{"formula": "BaSb2O6", "sg": "P4/mmm", "case": "+1% biaxial strain in the (001) plane", "xc": "vdW-DF-C09", "density of states within about 0.2 eV of the Fermi energy [states/eV per atom]": 0.333, "energy difference ΔE with respect to the unstrained lattice [meV per atom]": 2.407, "average in-plane normal stress (+ tensile, − compressive) [GPa]": 2.460}
{"formula": "SnHf2SiO8", "sg": "Cmm2", "xc": "LDA+U", "CBM effective mass [m0]": 0.77}
{"formula": "gamma''-Ni3Nb", "sg": "I4/mmm", "xc": "PET-OMat-S (machine-learned potential)", "remark": "without LO-TO splitting", "highest phonon wavenumber at q = 0 (without LO–TO splitting) [cm-1]": 238}
{"formula": "MgAg2GeSe4", "sg": "I-4", "case": "+1.6% uniaxial strain along [100], other dimensions held", "xc": "DFT-PBEsol", "calculated electronic band gap [eV]": 0.4}
{"formula": "Cs2N3Br", "sg": "P4/mbm", "xc": "DFT-PBEsol", "G_Hill [GPa]": 8.87, "VRH Young's modulus [GPa]": 22.53, "single-crystal elastic constant C11 [GPa]": 28.20, "single-crystal elastic constant C12 [GPa]": 11.98, "single-crystal elastic constant C13 [GPa]": 9.64}
{"formula": "Ga6AlAsSb6", "sg": "Imm2", "xc": "PET-OMAD-S (machine-learned potential)", "Debye temperature derived from elastic moduli [K]": 249.7}
{"formula": "AlPdO2", "sg": "P63/mmc", "xc": "DFT-r2SCAN", "intrinsic resistivity at 300 K [uOhm cm]": 4}
{"formula": "MgTe", "sg": "Fm-3m", "xc": "DFT (LDA)", "calculated electronic band gap [eV]": 0.3, "experiment": "MgTe (phase not stated): band gap 3.49 eV"}
{"formula": "GaMn2Cr", "sg": "Fm-3m", "case": "+2.4% biaxial (001) strain at constant perpendicular cell length", "xc": "DFT-PBEsol", "remark": "doubtful", "magnetic moment per atom [μB/atom]": 0.2}
{"formula": "SrNa2GeBr6", "sg": "R3", "xc": "TPSSh", "volume [Å³/atom]": 32}
{"formula": "SiSnO4", "sg": "Cmmm", "xc": "DFT-HSE06", "remark": "doubtful: it includes the strain energy of another functional's geometry", "E_f [eV/atom]": -2.1}
{"formula": "Ag5Hf", "sg": "P4/mmm", "xc": "r2SCAN+SOC", "density of states within about 0.2 eV of the Fermi energy [states/eV per atom]": 0.523}